Computed values

| Formula | Space group | Theory | Formation energy [eV per atom] |
|---|---|---|---|
| NiFe | C2/m, #12 | r²SCAN | -0.01 |
| FeBiBa₂O₆ | Fm3̄m, #225 | r2SCAN+U | -2.18 |
| Pt₁₂Mn₃W | P4/mmm, #123 | r²SCAN | -0.45 |
| CuBa₂Sb₂ | C2/m, #12 | r2SCAN+rVV10 | -0.96 |
| SnAg₃Ca₂ | Fmmm, #69 | r²SCAN | -0.36 |
| UBaNaO₄ | I4mm, #107 | r2SCAN+U | -3.07 |
| Al₆IrFe₅ | Cmmm, #65 | r²SCAN | -0.36 |
| Sn₂AgSb₂ | C2/m, #12 | r2SCAN+rVV10 | 0.07 |